Calculated properties

According to r2SCAN, Ta<sub>2</sub>O<sub>3</sub>F<sub>3</sub> (R-3m) (element: Ta) has an average Ta 4f7/2 screening shift of -0.32 eV.